DFT results

r2SCAN run on HfZrC2 (R-3m) finished: B_0 = 238 GPa
HSE06 run on TiTa2O4N2 (P42/mnm) finished: theoretical smallest direct gap = 2.89 eV
derived from a symmetry test for piezoelectricity run on CaTe (P63/mmc) finished: figure of merit for sensing in a substrate-clamped film = 0.0 GV/m
r2SCAN run on Ga4Al5BiSb6As2 (P1) finished: shear modulus = 35 GPa, Young's modulus E = 87 GPa
r2SCAN run on HgCdIn4Se8 (F-43m), temperature: 300 finished: lattice contribution to the thermal conductivity at 300 K, maximized over direction (Boltzmann equation, r2SCAN functional) = 1.37 W m-1 K-1, isotopically pure average lattice thermal conductivity at 300 K (r2SCAN, BTE) = 1.38 W m-1 K-1, 4ph scattering rate Γ_4ph normalised by the total rate for heat-carrying modes at 300 K (BTE with r2SCAN force constants) = 14.0 %, MFP below which phonons contribute 50% of κ_lat at 300 K (r²SCAN, BTE) = 29.6 nm, phononic thermal conductivity κ_ph parallel to the crystallographic a axis at 300 K from the BTE at the r2SCAN level = 1.37 W m-1 K-1, lattice contribution to the thermal conductivity along b at 300 K (Boltzmann transport, r2SCAN meta-GGA) = 1.37 W m-1 K-1
r2SCAN run on HfZrOs2 (Fm-3m) finished: cell volume per atom = 17 Å³ per atom
r2SCAN run on ScCd2 (P6222), (11-20) surface finished: surface energy = 0.9 J m⁻²
HSE06 run on Tl2Ag2Mo9Se11 (C2/c) finished: formation enthalpy = -0.6 eV/atom
r2SCAN run on CaRhIr (Cmcm) finished: shear modulus = 64 GPa, Young's modulus E = 169 GPa
r2SCAN, of the electrons alone, at long wavelengths run on pyrochlore yttrium zirconate finished: optical anisotropy Δn = 0.000, refractive index = 2.090
HSE06 run on BaLaNb2O3N3 (P1) finished: theoretical bandgap = 1.9 eV
r2SCAN run on LaAgRu4O12 (C2/m) finished: formation enthalpy = -1.4 eV/atom
r2SCAN run on ReRu2GaGe4 (P-4n2) finished: formation enthalpy = -0.2 eV/atom
Boltzmann equation in PET-MAD, on a structure that the potential relaxed and DFT didn't run on Cs4K2Ti2O7 (P21/c), temperature: 300 finished: relative weight of the Wigner coherence term in κ_lat at 300 K (BTE with an ML interatomic potential) = 44.10 %, four-phonon scattering fraction for heat-carrying phonons at 300 K (BTE, MLIP) = 18.7 %, phonon mean free path at which the normalized cumulative κ_L reaches 0.5 (BTE with an MLFF, T = 300 K) = 6.1 nm, MLIP lattice thermal conductivity in the a direction at 300 K from the phonon BTE = 0.57 W m-1 K-1, bb component of the lattice thermal conductivity tensor at 300 K (BTE with MLIP force constants) = 0.58 W m-1 K-1, κ_ph ∥ c (300 K, BTE, ML potential) = 0.47 W m-1 K-1
Boltzmann equation in r2SCAN+U run on potassium tetratitanate (K2Ti4O9) (C2/m), temperature: 300 finished: κ_l,avg at T = 300 K from r²SCAN+U = 2.45 W m-1 K-1, smallest principal value of the lattice thermal conductivity tensor at 300 K from the Boltzmann transport equation with r²SCAN+U = 1.14 W m-1 K-1, κ_L,max/κ_L,min at 300 K from the r²SCAN+U phonon BTE = 3.52, mean phonon Γ/ω at 300 K (r2SCAN+U BTE) = 2.80 %, κ_C/(κ_P + κ_C) at T = 300 K (r2SCAN+U phonon BTE) = 24.00 %
r2SCAN run on In4Se5 (I4/m), (321) surface finished: vacuum work function = 4.5 eV
DD-RSH-CAM with spin-orbit coupling run on HgMoAsPSe2 (P3m1) finished: theoretical bandgap = 1.1 eV
r2SCAN run on Mo2AlSi3 (P3112), (10-10) surface plane finished: surface energy = 2.3 J m⁻²
a learned potential, harmonic, on a structure that the potential relaxed and DFT didn't run on Gd2AlSbO7 (Imma) finished: lowest zone-center optical phonon frequency (MLIP, imaginary shown as negative) = -23 cm^-1, highest Γ-point phonon frequency without LO-TO splitting (machine-learning potential) = 799 cm^-1, MLIP-predicted frequency of the softest cell-doubling mode (negative for an unstable mode) = -17 cm^-1, frequency of the most unstable phonon mode with a machine-learned interatomic potential (negative, or 0 if all modes are stable) = -23 cm^-1, highest phonon frequency from a machine-learned interatomic potential = 813 cm^-1
r2SCAN, for the best-conducting or the mean polarisation run on SrPtBi (F-43m) finished: lowest plasmon excitation energy (polarization-averaged or polarized along the best-conducting direction) = 1.08 eV
HSE06 run on TiTa2W3Ru3Sn (P4/nmm) finished: theoretical bandgap = 0.0 eV
G₀W₀@r2SCAN run on In3Se4 (R-3m) finished: inelastic lifetime τ of 2 eV electrons in the G0W0 approximation = 4.6 fs, G₀W₀ IMFP for 2 eV electrons = 1.8 nm, G₀W₀ IMFP for 5 eV electrons = 1.4 nm, inelastic lifetime τ of 2 eV holes in the G0W0 approximation = 15.2 fs, G0W0 hole inelastic mean free path at 2 eV = 5.4 nm
r2SCAN with independent particles and HSE06's gap, where absorption reaches 1 per μm run on tungsten disulfide (WS2) (P63/mmc) (remark: by direct transitions alone, 1.11 eV above the indirect gap) finished: photon energy at which the absorption coefficient reaches 1 μm⁻¹ = 2.40 eV
r2SCAN+rVV10 run on KSrBi (Pnma) finished: shear modulus = 10 GPa, Young's modulus E = 26 GPa